Calculated properties

Task: estimate the r2SCAN+rVV10 result for Cs2MgSiS4 (space group Fddd, orthorhombic).
Answer: formation energy from the elements -1.41 eV atom⁻¹

Task: estimate the DFT (r2SCAN) result for Cu2SF (space group R-3m, rhombohedral).
Answer: formation energy from the elements -0.71 eV atom⁻¹

Task: estimate the DFT (r2SCAN) result for Zn2NF (space group I-42d).
Answer: formation energy from the elements -0.99 eV atom⁻¹

Task: estimate the DFT (r2SCAN) result for Cs2KMg2F7 (space group I4/mmm, tetragonal).
Answer: formation energy from the elements -3.43 eV atom⁻¹

Q: What does r2SCAN+rVV10 give for Ca5Bi2As2 (space group Cmce, orthorhombic)?
A: The formation energy from the elements is -1.16 eV atom⁻¹.

Task: estimate the DFT (r2SCAN) result for Hf2FeGa3 (space group P6_3/mmc, hexagonal).
Answer: formation energy from the elements -0.44 eV atom⁻¹

Task: estimate the r2SCAN+rVV10 result for BaLa4Se5 (space group C2/m, monoclinic).
Answer: formation energy from the elements -2.27 eV atom⁻¹

Task: estimate the DFT (r2SCAN) result for Mg2PBr (space group R-3m, rhombohedral).
Answer: formation energy from the elements -1.08 eV atom⁻¹

Q: What does r2SCAN+U give for Yb2RhWO6 (space group C2/m, monoclinic)?
A: The formation energy from the elements is -2.51 eV atom⁻¹.

Task: estimate the r2SCAN+rVV10 result for Tl2CuPaSe4 (space group P2/m, monoclinic).
Answer: formation energy from the elements -0.82 eV atom⁻¹

Q: What does DFT (r2SCAN) give for Zn3Ga2(SeO3)6 (space group P2_1/c, monoclinic)?
A: The formation energy from the elements is -1.22 eV atom⁻¹.

Q: What does DFT (r2SCAN) give for NaHP2O6 (space group C2/c, monoclinic)?
A: The formation energy from the elements is -2.12 eV atom⁻¹.

Q: What does r2SCAN+U give for CrRuO4 (space group Cmmm, orthorhombic)?
A: The formation energy from the elements is -1.70 eV atom⁻¹.

Q: What does DFT (r2SCAN) give for Ba4Po3O10 (space group I4/mmm, tetragonal)?
A: The formation energy from the elements is -2.04 eV atom⁻¹.

Q: What does DFT (r2SCAN) give for Y2Pt4GaGe3 (space group P-4m2, tetragonal)?
A: The formation energy from the elements is -0.98 eV atom⁻¹.

Q: What does DFT (r2SCAN) give for Y2HfRh3 (space group P-3m1, trigonal)?
A: The formation energy from the elements is -0.86 eV atom⁻¹.

Task: estimate the DFT (r2SCAN) result for Pt4Ag (space group I4/mmm, tetragonal).
Answer: formation energy from the elements 0.01 eV atom⁻¹

Task: estimate the DFT (r2SCAN) result for NiPt2Zn4 (space group R-3m, rhombohedral).
Answer: formation energy from the elements -0.42 eV atom⁻¹

Q: What does r2SCAN+rVV10 give for Sn3O2F2 (space group Pnma)?
A: The formation energy from the elements is -1.78 eV atom⁻¹.

Q: What does DFT (r2SCAN) give for BaAu6Si2 (space group P4/mmm, tetragonal)?
A: The formation energy from the elements is -0.29 eV atom⁻¹.

Q: What does DFT (r2SCAN) give for Ba2RhHfO6 (space group Fm-3m, cubic)?
A: The formation energy from the elements is -2.75 eV atom⁻¹.

Task: estimate the DFT (r2SCAN) result for Sc2ON (space group C2/c, monoclinic).
Answer: formation energy from the elements -2.77 eV atom⁻¹

Q: What does DFT (r2SCAN) give for NbMoPd4 (space group Pmmm)?
A: The formation energy from the elements is -0.26 eV atom⁻¹.

Q: What does r2SCAN+rVV10 give for Rb3Y3PuS8 (space group R-3m)?
A: The formation energy from the elements is -2.10 eV atom⁻¹.

Task: estimate the DFT (r2SCAN) result for CuAgAu2 (space group P4/mmm).
Answer: formation energy from the elements -0.07 eV atom⁻¹

Q: What does DFT (r2SCAN) give for Hf2Cu3 (space group I4/mmm)?
A: The formation energy from the elements is -0.12 eV atom⁻¹.

Task: estimate the r2SCAN+rVV10 result for Ba3Ca2Sb4 (space group C2/m, monoclinic).
Answer: formation energy from the elements -1.22 eV atom⁻¹

Q: What does r2SCAN+rVV10 give for HgCd2In2Br6 (space group P2/m, monoclinic)?
A: The formation energy from the elements is -0.79 eV atom⁻¹.

Task: estimate the DFT (r2SCAN) result for CaEu(CN2)Br2 (space group Cm, monoclinic).
Answer: formation energy from the elements -1.57 eV atom⁻¹

Task: estimate the DFT (r2SCAN) result for ScTiP (space group P4/nmm, tetragonal).
Answer: formation energy from the elements -1.24 eV atom⁻¹

Q: What does r2SCAN+rVV10 give for Rb3GaSb2 (space group Ibam, orthorhombic)?
A: The formation energy from the elements is -0.52 eV atom⁻¹.

Task: estimate the DFT (r2SCAN) result for Ti4VIr5 (space group Pmmm, orthorhombic).
Answer: formation energy from the elements -0.86 eV atom⁻¹